First-principles data

According to hybrid DFT (HSE06), CsKNa2Te2 in P-3m1 has a computed bandgap energy of 2.7 eV.
At the DFT (r2SCAN) level, neutral Ge_{C} in Sc4InGeC2 in P-6m2 (32-atom supercell, referenced to the pure elements) shows a defect formation enthalpy ΔHf of 2.5 eV.